Relaxed structures from a DFT study of C on Se's site beside a vacancy of Se across the layer in free-standing monolayer 2H-MoSe2

They can include metastable forms and reference structures, such as a clean host or a free molecule. Learned potentials proposed many of the starting structures, and made any amorphous part.

A slab (CMo36Se70, charge +2), relaxed in r2SCAN+rVV10:
107
Lattice="19.822 0 0 -9.911 17.1663 0 0 0 19" pbc="T T F"
Se 6.585 1.917 7.844
Se 9.911 1.91 7.844
Se 13.237 1.917 7.843
Se -1.639 4.771 7.814
Se 1.639 4.771 7.815
Se 4.948 4.772 7.847
Se 8.258 4.762 7.84
Se 11.564 4.762 7.84
Se 14.873 4.772 7.847
Se -3.307 7.635 7.843
Se 3.307 7.635 7.843
Se 6.608 7.62 7.837
Se 9.911 7.615 7.834
Se 13.214 7.62 7.837
Se -4.955 10.486 7.835
Se -1.652 10.494 7.842
Se 1.652 10.494 7.842
Se 4.955 10.486 7.835
Se 8.256 10.468 7.827
Se 11.566 10.468 7.827
Se -6.604 13.331 7.819
Se 6.605 13.331 7.819
Se 9.911 13.313 7.82
Se -3.309 13.357 7.838
Se 0 13.36 7.843
Se 3.309 13.357 7.838
Se -8.268 16.198 7.787
Se -4.979 16.225 7.842
Se -1.661 16.224 7.845
Se 1.661 16.224 7.845
Se 4.979 16.225 7.842
Se 8.268 16.198 7.787
Se 3.204 1.944 7.876
Se 16.618 1.944 7.875
Se 0 7.621 7.857
Mo 9.911 17.089 9.432
Mo 3.249 0 9.492
Mo 6.586 0.012 9.5
Mo 9.911 0.006 9.501
Mo 13.236 0.012 9.5
Mo 16.573 0 9.492
Mo 4.925 2.862 9.504
Mo 8.251 2.862 9.502
Mo 11.571 2.862 9.502
Mo 14.897 2.862 9.503
Mo -1.568 2.984 9.526
Mo 1.568 2.984 9.526
Mo -3.301 5.729 9.506
Mo 0 5.681 9.511
Mo 3.301 5.729 9.507
Mo 6.606 5.717 9.502
Mo 9.911 5.715 9.499
Mo 13.216 5.717 9.501
Mo -1.658 8.586 9.504
Mo 1.658 8.586 9.504
Mo 4.961 8.581 9.499
Mo 8.261 8.571 9.494
Mo 11.561 8.571 9.494
Mo 14.861 8.581 9.498
Mo -3.309 11.447 9.497
Mo 0 11.448 9.5
Mo 3.309 11.447 9.497
Mo 6.613 11.436 9.489
Mo 9.911 11.417 9.483
Mo 13.209 11.436 9.489
Mo -4.976 14.305 9.491
Mo -1.659 14.313 9.499
Mo 1.659 14.313 9.499
Mo 4.977 14.305 9.491
Mo 8.26 14.285 9.469
Mo 11.562 14.285 9.469
C 0 1.822 9.715
Se 3.212 1.929 11.134
Se 16.609 1.929 11.134
Se -6.622 13.343 11.149
Se 6.623 13.343 11.149
Se 9.911 13.327 11.127
Se -8.314 16.211 11.148
Se -4.989 16.218 11.145
Se 4.989 16.218 11.145
Se 8.315 16.211 11.149
Se 6.588 1.914 11.161
Se 9.911 1.909 11.16
Se 13.234 1.914 11.161
Se -1.648 4.779 11.213
Se 1.648 4.778 11.213
Se 4.954 4.772 11.161
Se 8.26 4.764 11.162
Se 11.562 4.764 11.162
Se 14.868 4.772 11.161
Se -3.312 7.642 11.162
Se 0 7.628 11.155
Se 3.312 7.643 11.162
Se 6.612 7.626 11.159
Se 9.911 7.621 11.158
Se 13.21 7.626 11.159
Se -4.962 10.492 11.154
Se -1.655 10.499 11.159
Se 1.655 10.5 11.159
Se 4.962 10.493 11.154
Se 8.261 10.477 11.15
Se 11.561 10.477 11.15
Se -3.317 13.359 11.152
Se 0 13.361 11.156
Se 3.317 13.359 11.152
Se -1.663 16.222 11.156
Se 1.664 16.222 11.156

A slab (CMo36Se70, charge +2, net moment 2 μB), relaxed in r2SCAN+rVV10:
107
Lattice="19.822 0 0 -9.911 17.1663 0 0 0 19" pbc="T T F"
Se 3.283 1.917 7.835
Se 6.614 1.91 7.839
Se 9.91 1.908 7.842
Se 13.207 1.91 7.839
Se 16.537 1.917 7.835
Se -1.652 4.745 7.835
Se 1.65 4.745 7.835
Se 4.962 4.772 7.844
Se 8.263 4.77 7.839
Se 11.558 4.77 7.839
Se 14.858 4.772 7.844
Se -3.312 7.633 7.839
Se 3.31 7.633 7.839
Se 6.611 7.631 7.839
Se 9.91 7.628 7.838
Se 13.209 7.631 7.839
Se -4.958 10.489 7.842
Se -1.653 10.486 7.846
Se 1.652 10.486 7.846
Se 4.956 10.489 7.842
Se 8.259 10.484 7.839
Se 11.562 10.484 7.839
Se -6.608 13.342 7.839
Se 6.606 13.342 7.839
Se 9.91 13.342 7.844
Se -3.308 13.352 7.846
Se -0.001 13.351 7.846
Se 3.306 13.352 7.846
Se -8.279 16.224 7.835
Se -1.655 16.214 7.846
Se 1.654 16.214 7.846
Se 8.277 16.223 7.835
Se -0.001 7.615 7.85
Se -4.968 16.218 7.85
Se 4.966 16.218 7.85
Mo 3.277 0.014 9.503
Mo 6.601 0.008 9.503
Mo 9.91 0.003 9.503
Mo 13.219 0.008 9.503
Mo 16.543 0.014 9.503
Mo 1.675 2.874 9.497
Mo 4.962 2.858 9.499
Mo 8.259 2.866 9.501
Mo 11.561 2.866 9.501
Mo 14.858 2.858 9.499
Mo 18.145 2.874 9.497
Mo -3.306 5.729 9.499
Mo -0.001 5.691 9.503
Mo 3.305 5.729 9.499
Mo 6.611 5.724 9.5
Mo 9.91 5.724 9.5
Mo 13.209 5.724 9.5
Mo -1.658 8.573 9.503
Mo 1.656 8.573 9.503
Mo 4.96 8.58 9.501
Mo 8.261 8.581 9.501
Mo 11.559 8.581 9.5
Mo 14.86 8.58 9.501
Mo -3.308 11.441 9.503
Mo -0.001 11.44 9.504
Mo 3.306 11.441 9.503
Mo 6.611 11.439 9.501
Mo 9.91 11.438 9.5
Mo 13.209 11.439 9.501
Mo -8.254 14.299 9.499
Mo -4.967 14.304 9.503
Mo -1.656 14.306 9.504
Mo 1.654 14.306 9.504
Mo 4.965 14.304 9.503
Mo 8.253 14.299 9.499
Mo 9.91 17.137 9.497
C -0.001 1.907 9.636
Se 3.277 1.924 11.165
Se 6.612 1.913 11.163
Se 9.91 1.91 11.162
Se 13.209 1.913 11.163
Se 16.543 1.924 11.165
Se -1.656 4.737 11.165
Se 1.654 4.736 11.165
Se 4.962 4.771 11.154
Se 8.262 4.771 11.162
Se 11.558 4.771 11.162
Se 14.859 4.771 11.154
Se -3.312 7.63 11.163
Se -0.001 7.615 11.155
Se 3.311 7.63 11.163
Se 6.612 7.63 11.162
Se 9.91 7.628 11.162
Se 13.209 7.63 11.162
Se -4.959 10.488 11.162
Se -1.654 10.485 11.161
Se 1.653 10.485 11.161
Se 4.958 10.488 11.162
Se 8.26 10.484 11.162
Se 11.561 10.484 11.162
Se -6.611 13.343 11.163
Se 6.609 13.343 11.163
Se 9.91 13.343 11.154
Se -3.309 13.351 11.161
Se -0.001 13.351 11.161
Se 3.308 13.351 11.161
Se -8.288 16.225 11.165
Se -4.968 16.219 11.155
Se -1.656 16.215 11.161
Se 1.654 16.215 11.161
Se 4.967 16.218 11.155
Se 8.287 16.225 11.165

A slab (CMo36Se70), relaxed in r2SCAN+rVV10:
107
Lattice="19.822 0 0 -9.911 17.1663 0 0 0 19" pbc="T T F"
Se 3.263 1.908 7.834
Se 6.601 1.905 7.846
Se 13.22 1.905 7.843
Se 16.56 1.908 7.83
Se -1.632 4.732 7.831
Se 1.632 4.731 7.834
Se 4.952 4.765 7.848
Se 8.258 4.765 7.847
Se 11.563 4.765 7.846
Se 14.869 4.766 7.844
Se -3.299 7.625 7.844
Se 3.299 7.624 7.846
Se 6.604 7.629 7.848
Se 9.911 7.629 7.849
Se 13.217 7.63 7.846
Se 8.257 10.491 7.846
Se 11.565 10.492 7.846
Se -6.608 13.357 7.845
Se 6.608 13.356 7.843
Se 9.911 13.355 7.845
Se -8.28 16.247 7.832
Se 8.281 16.247 7.832
Se 9.91 1.905 7.855
Se 0 7.606 7.859
Se -4.954 10.491 7.854
Se -1.65 10.485 7.858
Se 1.65 10.485 7.858
Se 4.953 10.49 7.855
Se -3.307 13.354 7.858
Se 0 13.35 7.862
Se 3.306 13.354 7.857
Se -4.975 16.223 7.86
Se -1.657 16.213 7.858
Se 1.656 16.213 7.857
Se 4.975 16.223 7.857
Mo 0 0.037 9.486
Mo 3.267 0.02 9.509
Mo 6.598 0.007 9.511
Mo 9.911 -0.001 9.513
Mo 13.224 0.007 9.508
Mo 16.555 0.021 9.506
Mo -1.617 2.84 9.483
Mo 1.618 2.84 9.488
Mo 4.941 2.85 9.495
Mo 8.251 2.86 9.507
Mo 11.571 2.86 9.505
Mo 14.881 2.851 9.49
Mo -3.289 5.713 9.491
Mo -0.001 5.679 9.508
Mo 3.288 5.713 9.494
Mo 6.607 5.721 9.503
Mo 9.911 5.719 9.504
Mo 13.215 5.721 9.5
Mo -4.951 8.576 9.506
Mo -1.653 8.57 9.51
Mo 1.653 8.57 9.511
Mo 4.951 8.576 9.507
Mo 8.257 8.584 9.505
Mo 11.565 8.584 9.504
Mo -3.304 11.443 9.513
Mo 0 11.439 9.516
Mo 3.304 11.443 9.513
Mo 9.911 11.444 9.501
Mo -6.61 11.451 9.506
Mo 6.61 11.451 9.506
Mo -8.258 14.322 9.493
Mo -4.967 14.309 9.51
Mo -1.656 14.307 9.516
Mo 1.656 14.307 9.515
Mo 4.967 14.309 9.508
Mo 8.258 14.322 9.491
C 0 1.905 10.073
Se 4.946 4.762 11.147
Se 14.876 4.762 11.144
Se 9.91 13.363 11.144
Se 3.24 1.931 11.165
Se 6.591 1.913 11.166
Se 9.912 1.91 11.163
Se 13.233 1.913 11.162
Se 16.582 1.932 11.161
Se -1.642 4.698 11.161
Se 1.641 4.7 11.164
Se 8.257 4.768 11.162
Se 11.567 4.768 11.161
Se -3.301 7.609 11.164
Se 0 7.601 11.16
Se 3.3 7.611 11.165
Se 6.606 7.626 11.162
Se 9.911 7.629 11.159
Se 13.216 7.626 11.161
Se -4.959 10.487 11.163
Se -1.653 10.48 11.169
Se 1.653 10.481 11.169
Se 4.959 10.488 11.163
Se 8.261 10.493 11.161
Se 11.561 10.493 11.161
Se -6.622 13.362 11.164
Se -3.312 13.354 11.169
Se 0 13.351 11.17
Se 3.313 13.355 11.168
Se 6.621 13.363 11.163
Se -4.979 16.225 11.161
Se -1.658 16.218 11.169
Se 1.66 16.218 11.168
Se 4.979 16.226 11.158
Se -8.313 16.254 11.164
Se 8.311 16.254 11.162

A slab (CMo36Se70, net moment 2 μB), relaxed in r2SCAN+rVV10:
107
Lattice="19.822 0 0 -9.911 17.1663 0 0 0 19" pbc="T T F"
Se 3.225 1.902 7.841
Se 6.588 1.904 7.832
Se 9.909 1.908 7.837
Se 13.232 1.915 7.839
Se 1.609 4.714 7.837
Se -1.636 4.775 7.8
Se 4.934 4.756 7.836
Se 8.25 4.763 7.831
Se 11.562 4.765 7.833
Se 14.874 4.771 7.84
Se -3.303 7.636 7.833
Se 0.002 7.619 7.846
Se 3.292 7.617 7.832
Se 6.599 7.623 7.831
Se 9.907 7.625 7.832
Se 13.214 7.629 7.833
Se -4.952 10.492 7.835
Se -1.648 10.492 7.838
Se 1.654 10.489 7.839
Se 4.955 10.487 7.837
Se 8.257 10.488 7.832
Se 11.564 10.487 7.832
Se -6.602 13.348 7.832
Se -3.302 13.355 7.838
Se 0.005 13.355 7.84
Se 3.314 13.356 7.839
Se 6.621 13.358 7.837
Se 9.918 13.351 7.838
Se -8.25 16.221 7.8
Se -4.966 16.219 7.845
Se -1.653 16.216 7.839
Se 1.662 16.219 7.84
Se 4.974 16.222 7.844
Se 8.312 16.253 7.849
Se 16.59 1.932 7.858
Mo 6.601 0.004 9.495
Mo 9.914 0.002 9.494
Mo 13.229 0.009 9.497
Mo 16.539 0.006 9.503
Mo 1.568 2.826 9.496
Mo 4.927 2.844 9.486
Mo 8.246 2.858 9.49
Mo 11.567 2.861 9.493
Mo 14.886 2.867 9.498
Mo -1.623 2.959 9.524
Mo -3.3 5.734 9.49
Mo -0.017 5.701 9.501
Mo 3.276 5.708 9.486
Mo 6.596 5.715 9.486
Mo 9.905 5.717 9.488
Mo 13.214 5.722 9.49
Mo -4.955 8.584 9.491
Mo -1.653 8.584 9.496
Mo 1.653 8.579 9.495
Mo 4.947 8.572 9.49
Mo 8.253 8.578 9.488
Mo 11.561 8.58 9.489
Mo -6.606 11.442 9.49
Mo -3.301 11.446 9.494
Mo 0.004 11.445 9.496
Mo 3.307 11.445 9.494
Mo 6.61 11.445 9.492
Mo 9.912 11.439 9.489
Mo -8.249 14.301 9.488
Mo -4.957 14.304 9.495
Mo -1.65 14.308 9.496
Mo 1.66 14.31 9.495
Mo 4.971 14.31 9.496
Mo 8.273 14.313 9.495
Mo -9.828 17.133 9.52
Mo -6.639 17.159 9.5
C -0.092 1.846 9.996
Se 3.227 1.916 11.143
Se 6.587 1.91 11.15
Se 9.907 1.911 11.147
Se 1.625 4.704 11.149
Se 4.936 4.757 11.135
Se 8.249 4.765 11.145
Se 11.559 4.768 11.147
Se 14.87 4.776 11.147
Se 0.001 7.623 11.15
Se 3.297 7.612 11.15
Se 6.601 7.621 11.145
Se 9.906 7.625 11.144
Se 13.212 7.629 11.147
Se -4.955 10.491 11.148
Se 4.957 10.484 11.147
Se 8.258 10.485 11.146
Se 11.563 10.486 11.147
Se 9.919 13.347 11.145
Se -4.964 16.216 11.149
Se 13.228 1.917 11.153
Se 16.567 1.91 11.166
Se -1.656 4.774 11.2
Se -3.306 7.636 11.152
Se -1.649 10.492 11.152
Se 1.656 10.489 11.151
Se -6.604 13.346 11.152
Se -3.302 13.353 11.152
Se 0.006 13.355 11.151
Se 3.314 13.354 11.15
Se 6.622 13.355 11.152
Se -8.262 16.206 11.197
Se -1.653 16.217 11.151
Se 1.66 16.219 11.15
Se 4.97 16.219 11.153
Se 8.285 16.244 11.171

A slab (CMo36Se70, charge +1, net moment 1 μB), relaxed in r2SCAN+rVV10:
107
Lattice="19.822 0 0 -9.911 17.1663 0 0 0 19" pbc="T T F"
Se 6.595 1.91 7.847
Se 13.227 1.91 7.847
Se -1.635 4.753 7.83
Se 1.636 4.755 7.829
Se 4.95 4.769 7.85
Se 8.259 4.764 7.846
Se 11.564 4.764 7.846
Se 14.873 4.768 7.85
Se -3.302 7.631 7.846
Se 3.303 7.631 7.846
Se 6.606 7.625 7.846
Se 9.911 7.622 7.845
Se 13.216 7.625 7.845
Se -4.954 10.488 7.849
Se 4.954 10.488 7.849
Se 8.256 10.479 7.841
Se 11.566 10.479 7.841
Se -6.607 13.344 7.837
Se 6.607 13.344 7.837
Se 9.911 13.334 7.835
Se -8.272 16.223 7.816
Se 8.271 16.222 7.815
Se 3.239 1.922 7.854
Se 9.911 1.907 7.852
Se 16.583 1.922 7.854
Se 0 7.615 7.861
Se -1.651 10.49 7.854
Se 1.651 10.49 7.854
Se -3.308 13.356 7.852
Se 0 13.355 7.857
Se 3.308 13.355 7.852
Se -4.975 16.223 7.854
Se -1.659 16.218 7.855
Se 1.658 16.218 7.855
Se 4.975 16.223 7.855
Mo 3.262 0.007 9.506
Mo 6.593 0.009 9.509
Mo 9.911 0.003 9.511
Mo 13.229 0.009 9.509
Mo 16.561 0.006 9.506
Mo -1.606 2.901 9.508
Mo 1.606 2.903 9.508
Mo 4.935 2.854 9.501
Mo 8.252 2.861 9.507
Mo 11.57 2.861 9.507
Mo 14.887 2.854 9.501
Mo -3.294 5.724 9.502
Mo 0.001 5.686 9.512
Mo 3.295 5.724 9.502
Mo 6.606 5.719 9.504
Mo 9.911 5.717 9.505
Mo 13.216 5.718 9.504
Mo -1.655 8.578 9.511
Mo 1.655 8.578 9.51
Mo 4.955 8.578 9.506
Mo 8.259 8.577 9.503
Mo 11.563 8.577 9.503
Mo 14.867 8.578 9.506
Mo -3.307 11.445 9.509
Mo 0 11.444 9.512
Mo 3.307 11.445 9.509
Mo 6.611 11.443 9.502
Mo 9.911 11.432 9.495
Mo 13.211 11.443 9.502
Mo -4.971 14.308 9.504
Mo -1.657 14.31 9.511
Mo 1.657 14.31 9.511
Mo 4.971 14.307 9.504
Mo 8.262 14.303 9.485
Mo 11.56 14.304 9.485
Mo 9.909 17.146 9.466
C 0.001 1.853 9.931
Se 9.911 13.344 11.142
Se 3.235 1.927 11.156
Se 6.591 1.914 11.166
Se 9.911 1.91 11.165
Se 13.231 1.914 11.166
Se 16.587 1.926 11.155
Se -1.646 4.735 11.183
Se 1.647 4.736 11.185
Se 4.949 4.767 11.155
Se 8.258 4.766 11.165
Se 11.564 4.766 11.164
Se 14.873 4.767 11.155
Se -3.306 7.627 11.167
Se 0 7.615 11.162
Se 3.306 7.627 11.167
Se 6.609 7.625 11.163
Se 9.911 7.624 11.162
Se 13.214 7.625 11.163
Se -4.96 10.49 11.163
Se -1.654 10.49 11.168
Se 1.654 10.49 11.168
Se 4.96 10.49 11.163
Se 8.261 10.484 11.159
Se 11.561 10.484 11.159
Se -6.623 13.353 11.16
Se -3.315 13.356 11.165
Se 0 13.356 11.168
Se 3.314 13.356 11.165
Se 6.623 13.353 11.16
Se -8.312 16.232 11.163
Se -4.981 16.22 11.158
Se -1.661 16.22 11.166
Se 1.66 16.22 11.166
Se 4.981 16.219 11.158
Se 8.312 16.231 11.163

A slab (CMo36Se70, charge +1, net moment 3 μB), relaxed in r2SCAN+rVV10:
107
Lattice="19.822 0 0 -9.911 17.1663 0 0 0 19" pbc="T T F"
Se 3.256 1.911 7.821
Se 6.601 1.911 7.821
Se 9.908 1.909 7.826
Se 13.214 1.911 7.831
Se 16.55 1.915 7.84
Se 1.631 4.725 7.822
Se -1.636 4.755 7.816
Se 4.954 4.768 7.822
Se 8.261 4.77 7.821
Se 11.565 4.769 7.827
Se 14.874 4.764 7.839
Se -3.306 7.629 7.831
Se 0.003 7.617 7.837
Se 3.304 7.622 7.821
Se 6.609 7.63 7.821
Se 9.912 7.63 7.824
Se 13.214 7.628 7.828
Se -4.956 10.49 7.829
Se -1.652 10.486 7.83
Se 1.652 10.486 7.828
Se 4.956 10.487 7.826
Se 8.261 10.491 7.827
Se 11.562 10.491 7.828
Se -6.609 13.35 7.831
Se 6.61 13.348 7.832
Se -3.308 13.353 7.83
Se -0.001 13.351 7.829
Se 3.306 13.351 7.83
Se 9.911 13.36 7.839
Se -8.264 16.233 7.816
Se -4.965 16.221 7.837
Se -1.656 16.215 7.827
Se 1.652 16.214 7.829
Se 4.959 16.214 7.839
Se 8.282 16.236 7.84
Mo 3.286 0.015 9.493
Mo 6.602 0.008 9.485
Mo 9.908 0.003 9.484
Mo 13.214 0.005 9.49
Mo 16.522 0.002 9.499
Mo 1.618 2.841 9.481
Mo 4.944 2.86 9.477
Mo 8.252 2.864 9.481
Mo 11.559 2.863 9.486
Mo 14.862 2.856 9.498
Mo 18.133 2.92 9.526
Mo -3.297 5.729 9.493
Mo 0.004 5.7 9.494
Mo 3.298 5.713 9.477
Mo 6.608 5.722 9.478
Mo 9.91 5.723 9.482
Mo 13.217 5.722 9.488
Mo -1.653 8.577 9.489
Mo 1.657 8.575 9.485
Mo 4.955 8.575 9.481
Mo 8.26 8.582 9.482
Mo 11.562 8.582 9.485
Mo 14.864 8.583 9.487
Mo -3.305 11.443 9.487
Mo 0 11.441 9.486
Mo 3.305 11.44 9.485
Mo 6.607 11.439 9.487
Mo 9.912 11.446 9.489
Mo 13.213 11.442 9.487
Mo -8.25 14.308 9.493
Mo -4.962 14.307 9.489
Mo -1.655 14.307 9.486
Mo 1.652 14.305 9.486
Mo 4.96 14.301 9.491
Mo 8.253 14.304 9.498
Mo 9.944 17.105 9.527
C -0.05 1.88 9.768
Se 3.256 1.928 11.146
Se 6.598 1.916 11.141
Se 9.903 1.91 11.141
Se 1.646 4.716 11.146
Se 4.955 4.768 11.132
Se 8.257 4.77 11.139
Se 11.559 4.77 11.143
Se 14.866 4.77 11.148
Se -3.308 7.636 11.149
Se 0.007 7.623 11.142
Se 3.307 7.616 11.142
Se 6.608 7.626 11.14
Se 9.909 7.628 11.142
Se 13.212 7.63 11.146
Se -4.956 10.49 11.145
Se -1.651 10.489 11.145
Se 1.653 10.485 11.143
Se 4.954 10.482 11.142
Se 8.259 10.486 11.144
Se 11.562 10.487 11.146
Se -6.603 13.344 11.149
Se 3.302 13.347 11.144
Se -3.305 13.353 11.144
Se -0.002 13.351 11.143
Se 9.912 13.35 11.149
Se -4.958 16.222 11.142
Se -1.656 16.217 11.142
Se 1.648 16.213 11.144
Se 4.951 16.21 11.147
Se 13.204 1.91 11.151
Se 16.526 1.897 11.174
Se -1.643 4.772 11.184
Se 6.604 13.34 11.151
Se -8.252 16.218 11.184
Se 8.254 16.224 11.175

A slab (CMo36Se70), relaxed in HSE06:
107
Lattice="19.6876 0 0 -9.8438 17.05 0 0 0 19" pbc="T T F"
Se 3.242 1.894 7.838
Se 16.446 1.894 7.838
Se -1.621 4.702 7.838
Se 1.621 4.701 7.839
Se -8.222 16.137 7.838
Se 8.223 16.137 7.838
Se 6.555 1.892 7.852
Se 9.844 1.892 7.861
Se 13.132 1.892 7.851
Se 4.918 4.734 7.852
Se 8.202 4.733 7.852
Se 11.485 4.733 7.852
Se 14.769 4.734 7.852
Se -3.276 7.572 7.851
Se 0 7.554 7.867
Se 3.276 7.572 7.851
Se 6.56 7.578 7.852
Se 9.844 7.578 7.854
Se 13.128 7.578 7.852
Se -4.92 10.42 7.861
Se -1.639 10.414 7.864
Se 1.639 10.414 7.864
Se 4.92 10.42 7.861
Se 8.201 10.421 7.852
Se 11.487 10.421 7.852
Se -6.564 13.268 7.851
Se -3.285 13.265 7.864
Se 0 13.261 7.868
Se 3.285 13.265 7.864
Se 6.564 13.268 7.851
Se 9.844 13.265 7.852
Se -4.942 16.114 7.867
Se -1.646 16.104 7.864
Se 1.645 16.104 7.864
Se 4.942 16.114 7.867
Mo 0 0.041 9.487
Mo 3.243 0.022 9.508
Mo 6.553 0.007 9.51
Mo 9.844 0 9.512
Mo 13.135 0.007 9.509
Mo 16.445 0.022 9.508
Mo -1.604 2.82 9.487
Mo 1.604 2.82 9.487
Mo 4.906 2.833 9.493
Mo 8.195 2.841 9.505
Mo 11.493 2.841 9.505
Mo 14.782 2.833 9.493
Mo 0 5.639 9.508
Mo -3.266 5.674 9.493
Mo 3.266 5.674 9.493
Mo 6.562 5.683 9.5
Mo 9.844 5.68 9.502
Mo 13.126 5.683 9.5
Mo -4.918 8.518 9.505
Mo -1.642 8.513 9.509
Mo 1.642 8.513 9.509
Mo 4.918 8.518 9.505
Mo 8.201 8.526 9.502
Mo 11.487 8.526 9.502
Mo -6.566 11.373 9.505
Mo -3.281 11.366 9.512
Mo 0 11.362 9.515
Mo 3.281 11.366 9.511
Mo 6.566 11.374 9.505
Mo 9.844 11.367 9.5
Mo -8.203 14.226 9.493
Mo -4.933 14.213 9.51
Mo -1.645 14.21 9.515
Mo 1.645 14.211 9.515
Mo 4.933 14.213 9.509
Mo 8.203 14.226 9.493
C 0 1.893 10.091
Se 4.913 4.731 11.138
Se 14.775 4.731 11.138
Se 9.844 7.578 11.15
Se 9.844 13.271 11.137
Se 3.219 1.921 11.157
Se 6.546 1.901 11.156
Se 9.844 1.898 11.154
Se 13.142 1.901 11.156
Se 16.469 1.921 11.156
Se -1.633 4.668 11.156
Se 1.632 4.668 11.157
Se 8.2 4.736 11.153
Se 11.487 4.736 11.153
Se -3.279 7.559 11.156
Se 0 7.55 11.152
Se 3.279 7.559 11.156
Se 6.562 7.575 11.153
Se 13.126 7.575 11.153
Se -4.926 10.417 11.154
Se -1.642 10.41 11.161
Se 1.642 10.41 11.161
Se 4.926 10.417 11.154
Se 8.205 10.422 11.153
Se 11.482 10.421 11.153
Se -6.577 13.272 11.156
Se -3.29 13.264 11.161
Se 0 13.261 11.162
Se 3.29 13.264 11.161
Se 6.577 13.272 11.156
Se -8.258 16.143 11.157
Se -4.946 16.116 11.152
Se -1.648 16.108 11.161
Se 1.648 16.108 11.161
Se 4.946 16.116 11.151
Se 8.257 16.143 11.156

A slab (CMo36Se70, charge -1, net moment 1 μB), relaxed in r2SCAN+rVV10:
107
Lattice="19.822 0 0 -9.911 17.1663 0 0 0 19" pbc="T T F"
Se 3.276 1.898 7.818
Se 6.604 1.901 7.835
Se 9.911 1.902 7.842
Se 13.218 1.902 7.836
Se 16.546 1.902 7.821
Se -1.639 4.708 7.837
Se 1.636 4.705 7.836
Se 4.945 4.757 7.844
Se 8.257 4.763 7.836
Se 11.566 4.763 7.837
Se 14.877 4.757 7.847
Se -3.298 7.616 7.835
Se -0.001 7.604 7.842
Se 3.296 7.615 7.833
Se 6.602 7.626 7.832
Se 9.911 7.628 7.834
Se 13.22 7.626 7.834
Se -4.954 10.491 7.836
Se -1.651 10.483 7.837
Se 1.65 10.483 7.837
Se 4.954 10.491 7.835
Se 8.257 10.495 7.827
Se 11.565 10.495 7.827
Se 0 13.35 7.841
Se -6.608 13.366 7.826
Se -3.305 13.354 7.838
Se 3.305 13.354 7.837
Se 6.609 13.366 7.825
Se 9.911 13.369 7.824
Se -4.967 16.222 7.845
Se -1.654 16.211 7.842
Se 1.654 16.212 7.842
Se 4.968 16.222 7.845
Se -8.277 16.27 7.818
Se 8.281 16.271 7.819
Mo 3.285 0.018 9.498
Mo 6.605 0.001 9.498
Mo 13.216 0.002 9.498
Mo 16.538 0.018 9.497
Mo 0.003 0.086 9.465
Mo 1.665 2.824 9.512
Mo 4.952 2.842 9.49
Mo 14.869 2.842 9.493
Mo 18.151 2.833 9.518
Mo 8.254 2.856 9.495
Mo 11.566 2.856 9.496
Mo -3.287 5.713 9.494
Mo 0 5.689 9.496
Mo 3.287 5.711 9.491
Mo 6.606 5.719 9.49
Mo 9.911 5.719 9.49
Mo 13.216 5.72 9.492
Mo -4.95 8.579 9.491
Mo -1.653 8.574 9.493
Mo 1.652 8.574 9.492
Mo 4.95 8.578 9.489
Mo 8.256 8.587 9.485
Mo 11.565 8.587 9.486
Mo -3.302 11.444 9.492
Mo 0 11.439 9.494
Mo 3.302 11.444 9.491
Mo -6.611 11.457 9.485
Mo 6.61 11.456 9.484
Mo 9.911 11.453 9.478
Mo -8.259 14.333 9.471
Mo -4.961 14.308 9.492
Mo -1.654 14.304 9.497
Mo 1.654 14.304 9.497
Mo 4.961 14.308 9.491
Mo 8.26 14.333 9.471
Mo 0 17.161 9.498
C -0.004 1.945 10.076
Se 4.946 4.76 11.138
Se 8.256 4.767 11.148
Se 11.564 4.767 11.149
Se 14.875 4.761 11.141
Se 0 7.607 11.144
Se 3.299 7.615 11.149
Se 6.605 7.629 11.143
Se 9.91 7.633 11.14
Se 13.216 7.63 11.145
Se -4.96 10.493 11.143
Se -1.652 10.483 11.149
Se 1.653 10.482 11.148
Se 4.96 10.492 11.141
Se 8.261 10.5 11.138
Se 11.56 10.5 11.139
Se -6.624 13.37 11.142
Se -3.31 13.351 11.15
Se 3.31 13.351 11.149
Se 6.624 13.37 11.141
Se 9.911 13.373 11.121
Se -4.97 16.217 11.148
Se 4.97 16.217 11.147
Se -8.315 16.268 11.139
Se 8.315 16.269 11.138
Se 3.274 1.915 11.178
Se 6.602 1.905 11.156
Se 9.91 1.905 11.151
Se 13.218 1.904 11.157
Se 16.544 1.912 11.182
Se -1.631 4.73 11.174
Se 1.63 4.724 11.168
Se -3.3 7.618 11.151
Se 0 13.347 11.151
Se -1.655 16.21 11.155
Se 1.655 16.21 11.154
